Calculated properties

## triclinic Ge1 N4 O2 Si2 Ti1 [#1]
MACE-MPA-0 (machine-learned potential) results
ΔH_f: -1.44 eV atom⁻¹

## tetragonal Ge1 Hf2 O8 Si1 [#82]
PBEsol results
ΔH_f: -2.92 eV atom⁻¹

## orthorhombic Ti1 W4 [#69]
PBE results
remark: doubtful: it includes the strain energy of another functional's geometry
ΔH_f: -0.01 eV atom⁻¹

## monoclinic Al3 As3 Ga1 P1 [#6]
PBEsol results
ΔH_f: -0.42 eV atom⁻¹

## tetragonal Mn1 O6 Sr2 Zr1 [#123]
PBE results
remark: not the ground state
ΔH_f: -2.75 eV atom⁻¹

## CoCrS2Br2 [Pmm2]
rev-vdW-DF2 results
ΔH_f: -0.72 eV atom⁻¹

## Pt3S3Te2Se, sheet
PBE results
ΔH_f: -0.30 eV atom⁻¹

## InAl2B3N6 [Cm]
PBEsol results
ΔH_f: -0.76 eV atom⁻¹

## monoclinic ordered Zr0.5Ti0.5Te2 [#10], 2D sheet, 1L
LDA results
remark: doubtful: it includes the strain energy of another functional's geometry
ΔH_f: -0.70 eV atom⁻¹

## trigonal As5 Ga2 In4 Sb1 [#156]
PBE results
ΔH_f: -0.24 eV atom⁻¹

## monoclinic ordered Si1.5Ge0.5C [#9]
PET-OMat-S (machine-learned potential) results
ΔH_f: 0.11 eV atom⁻¹

## hexagonal Ca1 Cu1 Mg1 S3 [#189]
rev-vdW-DF2 results
remark: doubtful: it includes the strain energy of another functional's geometry
ΔH_f: -1.19 eV atom⁻¹

## Au2CuSn3 [P-3m1]
PET-OMAD-S (machine-learned potential) results
ΔH_f: -0.17 eV atom⁻¹

## rhombohedral Al1 In2 N5 Sc2 [#160]
PET-OMat-S (machine-learned potential) results
ΔH_f: -0.86 eV atom⁻¹

## monoclinic Cd5 Hg2 Mg3 S2 Se8 [#6]
PET-OMAD-S (machine-learned potential) results
ΔH_f: -0.70 eV atom⁻¹

## GaAlO3 [R3c]
RPBE+D3 results
ΔH_f: -2.32 eV atom⁻¹

## orthorhombic Be1 F6 Zn2 [#21]
PBEsol results
ΔH_f: -2.52 eV atom⁻¹

## monoclinic Si2 Sn1 [#8]
PET-OMAD-S (machine-learned potential) results
ΔH_f: 0.12 eV atom⁻¹

## MgSn2ZnO4 [Cmmm]
PBEsol results
ΔH_f: -1.24 eV atom⁻¹

## monoclinic As4 In6 P1 Sb1 [#8]
MACE-MPA-0+D3(BJ) (machine-learned potential) results
ΔH_f: -0.16 eV atom⁻¹

## tetragonal sodium tetrasulfide [#122]
r2SCAN results
remark: doubtful: it includes the strain energy of another functional's geometry
ΔH_f: -0.73 eV atom⁻¹
experiment: formation enthalpy = -49.2 kcal/mol (298 K)

## tetragonal C2 Fe3 [#139]
SevenNet-l3i5 (machine-learned potential) results
remark: doubtful: it relaxed to a cell whose proportions differ from the given one's by over 8%
ΔH_f: 0.18 eV atom⁻¹

## rhombohedral C1 N1 Ti2 [#166]
r2SCAN results
remark: doubtful: it includes the strain energy of another functional's geometry
ΔH_f: -1.53 eV atom⁻¹

## MoSeTe [P21/m], sheet, 1 layer
PET-MAD-S 1.6 (machine-learned potential) results
remark: doubtful: it includes the strain energy of another functional's geometry
ΔH_f: -0.51 eV atom⁻¹